Computed values

- TaRuCoGa (110) surface (F-43m), slab thickness = 4.3 Å: SevenNet-0 (machine-learned potential) specific surface energy 1.6 J/m2
- MnCoSe2 (P-4m2): rVV10 (remark: doubtful) bulk elastic modulus 33 GPa